Calculated properties

Calculations on a freestanding sheet of Bi$_2$Br$_2$ClI$_3$ with HSE06@PBE (remark: doubtful) yield an ionization potential (IP) of 7.33 eV.
With PBE+D3(BJ), we obtain for CuAgBr$_2$(11$\bar{2}$0) [R3m, No. 160] (6.1 Å thin film) an ionization potential (IP) of 5.46 eV.
Calculations on Ga$_2$AlN$_3$(010) [Imm2, No. 44] (19.1 Å thin film) with revPBE yield an ionization potential (IP) of 5.72 eV.
Calculations on the (110) surface of zinc-blende GaSb [F-43m] (13.0 Å film) with PBEsol yield an ionization potential (IP) of 4.48 eV. In the lab, it shows an ionisation energy of 4.76 eV (single crystal, (110) face, photoelectric threshold).
With PBE, we obtain for HInO$_2$(100) [Pmn2$_1$, No. 31] (8.3 Å thin film) an ionization potential (IP) of 6.25 eV.
With r²SCAN+D3(BJ), we obtain for In$_2$AlP$_2$As(11$\bar{2}$0) [P3m1, No. 156] (4.2 Å thin film) an ionization potential (IP) of 5.75 eV.
With optB86b-vdW, we obtain for a sheet of WS2 an ionization potential (IP) of 5.88 eV.
With PBE, we obtain for CsBiF$_6$(11$\bar{2}$0) [R$\bar{3}$, No. 148] (8.0 Å thin film) an ionization potential (IP) of 9.70 eV.
Calculations on a (001) slab of zabuyelite (Li$_2$CO$_3$) [C2/c, No. 15] (11.5 Å thin film) with PBEsol yield an ionization potential (IP) of 6.18 eV.
Calculations on BaAl$_2$Si$_2$(010) [Pnma, No. 62] (8.5 Å thin film) with revPBE yield an ionization potential (IP) of 3.26 eV.
Calculations on ordered Mg$_{0.5}$Zn$_{0.5}$O(10$\bar{1}$0) [R$\bar{3}$m, No. 166] (4.3 Å thin film) with r2SCAN yield an ionization potential (IP) of 4.14 eV.
Calculations on a freestanding sheet of CrSBr [Pmmn, No. 59] (2L) with HSE06 yield an ionization potential (IP) of 6.93 eV.
With PBE+D3, we obtain for InSb(110) (11.7 Å thin film) an ionization potential (IP) of 4.53 eV. When it is measured, the ionisation energy is 4.77 eV (single crystal, (110) face, 300 K, p-type, 5e14 cm-3, photoelectric emission).
Calculations on NaNO$_2$(010) [Imm2, No. 44] (13.7 Å thin film) with HSE06@PBE yield an ionization potential (IP) of 7.54 eV.
With HSE06@PBE, we obtain for β-Ga$_2$O$_3$(100) [C2/m, No. 12] (6.0 Å thin film) an ionization potential (IP) of 8.40 eV.
With vdW-DF-cx, we obtain for wurtzite AlP(10$\bar{1}$0) (10.1 Å thin film) an ionization potential (IP) of 5.78 eV.
Calculations on ZrGeO$_4$(100) [I$\bar{4}$m2, No. 119] (5.8 Å thin film) with HSE06@PBE yield an ionization potential (IP) of 7.67 eV.
With PBEsol, we obtain for a Bi atom occupying a Mo lattice site (next to 4 S and 2 Se) in a sheet of MoSSe (8.33% Bi-doped) an ionization potential (IP) of 5.33 eV.
With HSE06@PBE, we obtain for orthorhombic Cd$_2$SnO$_4$(010) (14.9 Å thin film) an ionization potential (IP) of 7.14 eV.
With HSE06@PBE, we obtain for beta-TaNO(010) [P2$_1$/c, No. 14] (10.1 Å thin film) an ionization potential (IP) of 3.93 eV.
Calculations on the (110) surface of zinc-blende SiGe [F-43m] (11.9 Å film, hydrogen-capped) with r2SCAN yield an ionization potential (IP) of 4.65 eV.
With r2SCAN, we obtain for a (100) slab of HfO$_2$ (slab thickness of about 7 Å) an ionization potential (IP) of 6.07 eV.
With LDA, we obtain for InGa$_4$AlN$_6$(010) [Cm, No. 8] (9.8 Å thin film) an ionization potential (IP) of 6.27 eV.
Calculations on Cd$_3$SSe$_2$(001) [Immm, No. 71] (11.8 Å thin film) with r2SCAN yield an ionization potential (IP) of 5.18 eV.